With LAK on r²SCAN geometries, we obtain for a Zn atom (neighbours O at 1.90, 1.93 and 1.97 Å; H at 1.82 Å; nearest metal Zn at 2.80 Å; 1.82 Å from the defect) at an O vacancy holding two H (charge 0; as two H on metals; the missing O was bonded to 1 In and 3 Zn; nearest metals Zn at 1.8 Å, In at 1.9 Å, Zn at 2.0 Å, Zn at 3.2 Å and Zn at 3.2 Å) in amorphous InGaZnO4 of low density (4.75 g/cm³) (remark: such values missed their lab check; a learned potential made the glass; includes a lasting rearrangement of the glass) a ⁶⁷Zn NMR quadrupolar coupling parameter C_Q of 24.6 MHz and an electric-field-gradient (EFG) asymmetry η of 0.60.
Calculations on a Zn atom (bonded to 4 O; 3.94 Å from the defect) at an O vacancy (charge +2; the missing O was bonded to 1 In and 2 Ga; nearest metals Ga at 1.7 Å, Ga at 2.2 Å, In at 2.3 Å, Zn at 3.1 Å and In at 3.3 Å) in amorphous multicomponent oxide with In, Ga and Zn cations in a mole ratio of 2:1:1 with LAK on r²SCAN geometries (remark: such values missed their lab check; a learned potential made the glass; includes a lasting rearrangement of the glass) yield a ⁶⁷Zn NMR quadrupolar coupling parameter C_Q of 22.4 MHz.